{"compound": "BaBeTh2N4", "space_group": "Cmcm", "method": "r2SCAN shifted to the HSE06 gap", "refractive index at long wavelengths": 2.53, "electronic permittivity": 6.39, "refractive index at 589 nm": 2.70, "birefringence at long wavelengths": 0.061, "birefringence at 589 nm": 0.122, "onset of direct absorption at 1 per μm [eV]": 2.51}
{"compound": "LaCo2Al10", "space_group": "Cmcm", "method": "r²SCAN", "interband ε2 (0.5 eV)": 75, "interband ε2 (0.75 eV)": 58, "interband ε2 (1 eV)": 46, "interband ε2 (1.25 eV)": 39, "interband ε2 (1.5 eV)": 38, "interband ε2 (2 eV)": 34}